Computed values

RhSb (Pnma) | DFT (r2SCAN) | crystal density: 10.01 g cm⁻³ | energy relative to competing phases: -54 meV/atom | cohesive energy Ec: 4.52 eV per atom | DOS at the Fermi level: 0.37 per eV per atom [observed: density = 10.27 g/cm³ (X-ray density)]
CoSbSe (P2_13) | hybrid DFT (HSE06) | calculated minimum direct band gap: 1.33 eV | calculated band gap including spin-orbit coupling: 1.15 eV
Gd2MoO6 (C2/c), (241) slab | r²SCAN+U | surface energy σ: 0.97 J m-2
Ag2SiTe2Se (Imm2), (100) slab | DFT (r2SCAN) | oxygen adsorption energy calculated with the r²SCAN functional: 0.335 eV | r²SCAN adsorption energy of OOH: 2.45 eV | r²SCAN adsorption energy difference ΔE_O − ΔE_OOH: -2.11 eV